Formula  Space group  System  Theory  Remark  Result  lab value
PdNiGe2  P2_1/m, monoclinic  (0 1 0) slab, 5.3-Å-thick slab  HSE06  doubtful: it includes the strain energy of another functional's geometry  surface energy σ 1.28 J/m^2  -
InGa5TeS5  Cm, monoclinic  -  r²SCAN+D3(BJ)  doubtful  electron effective mass m* 0.42 mₑ  -
dicobalt boride  I4/mcm, tetragonal  (1 0 0) slab, 7.4-Å-thick slab  HISS  -  calculated band gap 0.00 eV  bulk Co2B (I4/mcm): band gap = 0 eV (a metal, no gap)
BaCrS2  P4/nmm, tetragonal  point defect Fe_Cr, 1/8 substitution  PBEsol  -  total spin magnetic moment of the cell 0.000 Bohr magnetons; maximum atom-resolved spin moment 3.119 Bohr magnetons  -